Calculated properties

| Formula | System | Functional | Remark | Result |
|---|---|---|---|---|
| amorphous In-Zn mixed oxide with a molar In-to-Zn ratio of 1:5 | O atom (bonded to 4 Zn; 3.79 Å from the defect) at interstitial H (charge +1; as a hydroxyl; nearest metals Zn at 2.3 Å, Zn at 2.4 Å, Zn at 2.8 Å, Zn at 2.8 Å and Zn at 2.8 Å) | HSE06 on r²SCAN geometries | such values missed their lab check; a learned potential made the glass | ¹⁷O quadrupolar coupling constant C_Q 1.98 MHz |
| amorphous In-Ga-Zn oxide (In:Ga:Zn = 5:1:6) | O atom (bonded to 3 In and 1 Zn; 3.90 Å from the defect) at an O vacancy (charge 0; the missing O was bonded to 4 Zn; nearest metals Zn at 1.6 Å, Zn at 1.6 Å, Zn at 1.7 Å, Zn at 2.1 Å and Ga at 3.5 Å) | HSE06 on r²SCAN geometries | such values missed their lab check; a learned potential made the glass; the sign means little, as η is near 1 | ¹⁷O quadrupolar coupling constant C_Q 1.84 MHz |
| amorphous Ga2O3 | O atom (bonded to 3 Ga; to 2 Ga without the defect; 2.08 Å from the defect) at interstitial H (charge -1; as H on metal; nearest metals Ga at 1.5 Å, Ga at 2.5 Å, Ga at 2.8 Å, Ga at 3.2 Å and Ga at 3.4 Å) | HSE06 on r²SCAN geometries | such values missed their lab check; a learned potential made the glass; usually not the lowest form at this charge | ¹⁷O quadrupolar coupling constant C_Q 6.03 MHz |
| amorphous In-Ga-Zn oxide (In:Ga:Zn = 1:4:1) | O atom (bonded to 2 Ga and 1 Zn; 3.46 Å from the defect) at interstitial H (charge +1; as a hydroxyl; nearest metals Ga at 2.4 Å, Ga at 2.4 Å, Ga at 2.8 Å, Zn at 3.0 Å and Ga at 3.1 Å) | HSE06 on r²SCAN geometries | such values missed their lab check; a learned potential made the glass; the sign means little, as η is near 1 | ¹⁷O quadrupolar coupling constant C_Q 4.37 MHz |
| amorphous Ga-Zn oxide (Ga:Zn = 1:1) | O atom (bonded to 1 Ga and 3 Zn; 2.84 Å from the defect) at an O vacancy holding one H (charge -1; as H on metal; the missing O was bonded to 2 Ga and 1 Zn; nearest metals Ga at 1.7 Å, Ga at 2.0 Å, Zn at 2.2 Å, Ga at 3.6 Å and Ga at 3.6 Å) | HSE06 on r²SCAN geometries | such values missed their lab check; a learned potential made the glass; metals trap two of the electrons; the sign means little, as η is near 1 | ¹⁷O quadrupolar coupling constant C_Q 2.91 MHz |
| amorphous 4:1:1 indium-gallium-zinc oxide | O atom (bonded to 1 In, 1 Ga and 1 Zn; to 1 In, 1 Ga and 2 Zn without the defect; 3.19 Å from the defect) at an O vacancy (charge +2; the missing O was bonded to 2 In and 1 Ga; nearest metals Ga at 2.2 Å, In at 2.3 Å, In at 2.4 Å, Zn at 3.0 Å and In at 3.0 Å) | r²SCAN | such values missed their lab check; a learned potential made the glass; includes a lasting rearrangement of the glass | ¹⁷O quadrupolar coupling constant C_Q 4.59 MHz; quadrupolar asymmetry parameter η_Q 0.15 |
| amorphous 2:1:2 indium-gallium-zinc oxide | O atom (bonded to 1 In and 3 Zn; 3.92 Å from the defect) at interstitial H (charge -1; as a hydroxyl; nearest metals Zn at 2.4 Å, In at 2.5 Å, Zn at 2.6 Å, Zn at 3.0 Å and In at 3.0 Å) | LAK on r²SCAN geometries | such values missed their lab check; a learned potential made the glass; it may ionize in a larger cell; metals trap two of the electrons, and in HSE06 such forms are almost never as stable as charge +1; includes a lasting rearrangement of the glass | ¹⁷O quadrupolar coupling constant C_Q -1.08 MHz |
| amorphous 1:2:1 indium-gallium-zinc oxide | O atom (bonded to 3 In and 1 Ga at 1.86 to 2.32 Å), defect-free, quenched sample 5 | LAK on r²SCAN geometries | such values missed their lab check; a learned potential made the glass; the sign means little, as η is near 1 | ¹⁷O quadrupolar coupling constant C_Q -2.35 MHz |
| amorphous In-Ga mixed oxide with a molar In-to-Ga ratio of 1:1 | O atom (bonded to 3 In and 1 Ga at 1.88 to 2.32 Å), defect-free, quenched sample 7 | LAK on r²SCAN geometries | such values missed their lab check; a learned potential made the glass | ¹⁷O quadrupolar coupling constant C_Q -2.76 MHz |
| amorphous 2:3:1 indium-gallium-zinc oxide | O atom (neighbours Zn at 1.91 Å (which has 3 O), In at 2.09 Å (5 O), In at 2.10 Å (6 O); 3.07 Å from the defect) at an O vacancy with one H 3.0 Å away (charge -1; as H on metal; the missing O was bonded to 2 Ga and 1 Zn; the metals nearest to the vacant site are Zn at 1.8 Å, In at 2.0 Å, In at 2.5 Å, Ga at 3.3 Å and Ga at 3.5 Å) | HSE06 on r²SCAN geometries | such values missed their lab check; a learned potential made the glass; metals trap two of the electrons, and in HSE06 such forms are almost never as stable as charge +1; includes a lasting rearrangement of the glass | ¹⁷O quadrupolar coupling constant C_Q 4.75 MHz; quadrupolar asymmetry parameter η_Q 0.65 |
| amorphous In-Zn mixed oxide with a molar In-to-Zn ratio of 2:1 | O atom (bonded to 2 In and 1 Zn; to 3 In and 1 Zn without the defect; 1.93 Å from the defect) at an O vacancy (charge +2; the missing O was bonded to 4 In and 1 Zn; nearest metals In at 2.3 Å, In at 2.3 Å, Zn at 2.4 Å, In at 2.4 Å and In at 2.5 Å) | LAK on r²SCAN geometries | such values missed their lab check; a learned potential made the glass | ¹⁷O quadrupolar coupling constant C_Q 4.26 MHz |
| a-In2O3 | O atom (bonded to 4 In at 2.12 to 2.35 Å), defect-free, quenched sample 7 | LAK on r²SCAN geometries | such values missed their lab check; a learned potential made the glass | ¹⁷O quadrupolar coupling constant C_Q 1.04 MHz |
| amorphous Ga-Zn mixed oxide with a molar Ga-to-Zn ratio of 1:5 | O atom (bonded to 4 Zn; 3.46 Å from the defect) at an O vacancy (charge +2; the missing O was bonded to 4 Zn; nearest metals Zn at 2.1 Å, Zn at 2.6 Å, Zn at 2.7 Å, Zn at 2.8 Å and Zn at 3.4 Å) | r²SCAN | such values missed their lab check; a learned potential made the glass | ¹⁷O quadrupolar coupling constant C_Q -2.05 MHz; quadrupolar asymmetry parameter η_Q 0.17 |
| amorphous In-Ga oxide (In:Ga = 3:1) | O atom (bonded to 2 In and 1 Ga; 3.94 Å from the defect) at an O vacancy (charge 0; the missing O was bonded to 2 In and 1 Ga; nearest metals In at 1.9 Å, In at 2.1 Å, Ga at 2.1 Å, In at 3.4 Å and In at 3.5 Å) | LAK on r²SCAN geometries | such values missed their lab check; a learned potential made the glass; it may ionize in a larger cell | ¹⁷O quadrupolar coupling constant C_Q 5.05 MHz |
| amorphous In-Ga-Zn oxide (In:Ga:Zn = 1:1:4) | O atom (bonded to 1 In, 1 Ga and 2 Zn; 2.47 Å from the defect) at an O vacancy holding one H (charge +1; as H on metal; the missing O was bonded to 2 Ga and 2 Zn; nearest metals Ga at 1.8 Å, Ga at 1.9 Å, Zn at 2.5 Å, Zn at 2.7 Å and Zn at 3.3 Å) | r²SCAN | such values missed their lab check; a learned potential made the glass; includes a lasting rearrangement of the glass | ¹⁷O quadrupolar coupling constant C_Q -2.63 MHz; quadrupolar asymmetry parameter η_Q 0.83 |
| amorphous In-Ga mixed oxide with a molar In-to-Ga ratio of 1:2 | O atom (bonded to 3 Ga; 3.66 Å from the defect) (the higher in coupling of 2 such) at interstitial H (charge -1; as a hydroxyl; nearest metals Ga at 2.4 Å, Ga at 2.4 Å, Ga at 2.5 Å, Ga at 2.7 Å and In at 2.9 Å) | HSE06 on r²SCAN geometries | such values missed their lab check; a learned potential made the glass; metals trap two of the electrons, and in HSE06 such forms are almost never as stable as charge +1; includes a lasting rearrangement of the glass | ¹⁷O quadrupolar coupling constant C_Q 5.92 MHz |
| amorphous 3:1:1 indium-gallium-zinc oxide | O atom (bonded to 3 In; to 3 In and 1 Ga without the defect; 2.88 Å from the defect) at an O vacancy holding two H (charge +2; as one H on metal and a hydroxyl; the missing O was bonded to 4 In; nearest metals In at 2.1 Å, In at 2.5 Å, In at 2.6 Å, In at 3.1 Å and In at 3.7 Å) | LAK on r²SCAN geometries | such values missed their lab check; a learned potential made the glass | ¹⁷O quadrupolar coupling constant C_Q 4.51 MHz |
| amorphous Ga-Zn oxide (Ga:Zn = 5:1) | O atom (bonded to 3 Ga; 2.86 Å from the defect) at an O vacancy with one H 2.2 Å away (charge -1; as H on metal; the missing O was bonded to 2 Ga and 1 Zn; the metals nearest to the vacant site are Ga at 1.6 Å, Ga at 1.7 Å, Zn at 2.4 Å, Ga at 3.0 Å and Ga at 3.1 Å) | LAK on r²SCAN geometries | such values missed their lab check; a learned potential made the glass; metals trap two of the electrons | ¹⁷O quadrupolar coupling constant C_Q 5.29 MHz |
| amorphous In-Ga oxide (In:Ga = 1:5) | O atom (bonded to 1 In and 2 Ga; 3.00 Å from the defect) at interstitial H (charge -1; as a hydroxyl; nearest metals Ga at 2.4 Å, In at 2.6 Å, Ga at 2.6 Å, Ga at 2.9 Å and In at 3.2 Å) | r²SCAN | such values missed their lab check; a learned potential made the glass; metals trap two of the electrons, and in HSE06 such forms are almost never as stable as charge +1; includes a lasting rearrangement of the glass | ¹⁷O quadrupolar coupling constant C_Q 5.50 MHz; quadrupolar asymmetry parameter η_Q 0.62 |
| amorphous Ga-Zn oxide (Ga:Zn = 2:1) | O atom (bonded to 2 Ga and 1 Zn; 3.38 Å from the defect) at an O vacancy holding one H (charge +1; as H on metal; the missing O was bonded to 2 Ga and 1 Zn; nearest metals Ga at 1.7 Å, Zn at 1.8 Å, Ga at 3.0 Å, Zn at 3.3 Å and Ga at 3.5 Å) | HSE06 on r²SCAN geometries | such values missed their lab check; a learned potential made the glass | ¹⁷O quadrupolar coupling constant C_Q 5.62 MHz |
| amorphous In-Ga oxide (In:Ga = 2:1) | O atom (bonded to 1 In and 2 Ga; 3.12 Å from the defect) at an O vacancy (charge 0; the missing O was bonded to 4 In; nearest metals In at 1.8 Å, In at 2.1 Å, In at 2.3 Å, In at 2.7 Å and Ga at 3.7 Å) | HSE06 on r²SCAN geometries | such values missed their lab check; a learned potential made the glass | ¹⁷O quadrupolar coupling constant C_Q 5.88 MHz |
| amorphous In-Zn mixed oxide with a molar In-to-Zn ratio of 5:1 | O atom (bonded to 2 In and 2 Zn; 2.70 Å from the defect) at interstitial H (charge -1; as H on metal; nearest metals In at 1.9 Å, In at 2.0 Å, In at 2.8 Å, Zn at 3.0 Å and In at 3.2 Å) | LAK on r²SCAN geometries | such values missed their lab check; a learned potential made the glass; usually not the lowest form at this charge; includes a lasting rearrangement of the glass | ¹⁷O quadrupolar coupling constant C_Q -1.59 MHz |
| amorphous InGaZnO4 of low density (5.24 g/cm³) | O atom (bonded to 1 Ga and 3 Zn; 3.05 Å from the defect) at an O vacancy holding one H (charge -1; as H on metal; the missing O was bonded to 1 In, 1 Ga and 1 Zn; nearest metals Ga at 1.5 Å, Zn at 1.7 Å, In at 2.3 Å, Zn at 3.0 Å and Zn at 3.3 Å) | HSE06 on r²SCAN geometries | such values missed their lab check; a learned potential made the glass; it may ionize in a larger cell; metals trap two of the electrons, and in HSE06 such forms are almost never as stable as charge +1 | ¹⁷O quadrupolar coupling constant C_Q 2.82 MHz |
| amorphous In-Zn mixed oxide with a molar In-to-Zn ratio of 1:3 | O atom (neighbours Zn at 1.89 Å (which has 3 O), Zn at 2.06 Å (4 O), Zn at 2.06 Å (4 O), In at 2.25 Å (5 O); 1.57 Å from the defect) at an O vacancy (charge +2; the missing O was bonded to 1 In and 3 Zn; nearest metals Zn at 2.1 Å, Zn at 2.1 Å, In at 2.5 Å, Zn at 2.8 Å and In at 3.3 Å) | HSE06 on r²SCAN geometries | such values missed their lab check; a learned potential made the glass | ¹⁷O quadrupolar coupling constant C_Q -1.34 MHz; quadrupolar asymmetry parameter η_Q 0.65 |
| amorphous Ga-Zn mixed oxide with a molar Ga-to-Zn ratio of 1:2 | O atom (bonded to 1 Ga and 2 Zn; 2.66 Å from the defect) at interstitial H (charge -1; as H on metal; nearest metals Ga at 1.6 Å, Zn at 1.7 Å, Zn at 2.8 Å, Ga at 3.1 Å and Zn at 3.4 Å) | LAK on r²SCAN geometries | such values missed their lab check; a learned potential made the glass; usually not the lowest form at this charge; includes a lasting rearrangement of the glass | ¹⁷O quadrupolar coupling constant C_Q 4.61 MHz |
| amorphous In-Ga-Zn oxide (In:Ga:Zn = 3:2:1) | O atom (bonded to 1 In, 2 Ga and 1 Zn; 2.45 Å from the defect) at interstitial H (charge -1; as H on metal; nearest metals Ga at 1.7 Å, In at 2.1 Å, In at 2.1 Å, In at 2.9 Å and Ga at 3.2 Å) | r²SCAN | such values missed their lab check; a learned potential made the glass; usually not the lowest form at this charge | ¹⁷O quadrupolar coupling constant C_Q 2.42 MHz; quadrupolar asymmetry parameter η_Q 0.13 |
| amorphous 1:3:2 indium-gallium-zinc oxide | O atom (bonded to 2 In and 2 Zn; 2.60 Å from the defect) at interstitial H (charge +1; as a hydroxyl; nearest metals Ga at 2.4 Å, In at 2.5 Å, In at 2.5 Å, Zn at 2.7 Å and Ga at 2.9 Å) | r²SCAN | such values missed their lab check; a learned potential made the glass | ¹⁷O quadrupolar coupling constant C_Q 2.16 MHz; quadrupolar asymmetry parameter η_Q 0.39 |
| amorphous In-Ga-Zn oxide (In:Ga:Zn = 10:1:1) | O atom (bonded to 4 In; 3.34 Å from the defect) at an O vacancy (charge 0; the missing O was bonded to 2 In and 1 Ga; nearest metals Ga at 1.5 Å, In at 1.6 Å, In at 2.3 Å, In at 3.2 Å and In at 3.5 Å) | HSE06 on r²SCAN geometries | such values missed their lab check; a learned potential made the glass | ¹⁷O quadrupolar coupling constant C_Q 0.76 MHz |
| amorphous In-Zn mixed oxide with a molar In-to-Zn ratio of 1:2 | O atom (bonded to 1 In and 3 Zn; 3.80 Å from the defect) at interstitial H (charge +1; as a hydroxyl; nearest metals Zn at 2.4 Å, Zn at 2.5 Å, Zn at 2.6 Å, In at 2.7 Å and Zn at 3.0 Å) | r²SCAN | such values missed their lab check; a learned potential made the glass | ¹⁷O quadrupolar coupling constant C_Q 2.35 MHz; quadrupolar asymmetry parameter η_Q 0.59 |
| amorphous In-Ga-Zn oxide (In:Ga:Zn = 5:1:3) | O atom (bonded to 2 In and 1 Zn at 2.07 to 2.15 Å), defect-free, quenched sample 5 | LAK on r²SCAN geometries | such values missed their lab check; a learned potential made the glass | ¹⁷O quadrupolar coupling constant C_Q 3.11 MHz |
| amorphous 3:1:2 indium-gallium-zinc oxide | O atom (bonded to 2 In and 1 Ga; to 3 In and 1 Ga without the defect; 2.38 Å from the defect) at an O vacancy (charge +2; the missing O was bonded to 2 In, 1 Ga and 1 Zn; nearest metals In at 2.0 Å, Ga at 2.1 Å, In at 2.6 Å, Zn at 2.8 Å and Zn at 3.2 Å) | HSE06 on r²SCAN geometries | such values missed their lab check; a learned potential made the glass; includes a lasting rearrangement of the glass | ¹⁷O quadrupolar coupling constant C_Q 2.53 MHz |
| amorphous In-Zn mixed oxide with a molar In-to-Zn ratio of 1:1 | O atom (bonded to 1 In and 3 Zn; 2.77 Å from the defect) at an O vacancy (charge +2; the missing O was bonded to 1 In and 2 Zn; nearest metals Zn at 2.1 Å, Zn at 2.1 Å, In at 2.5 Å, In at 3.4 Å and Zn at 3.5 Å) | HSE06 on r²SCAN geometries | such values missed their lab check; a learned potential made the glass | ¹⁷O quadrupolar coupling constant C_Q 2.24 MHz |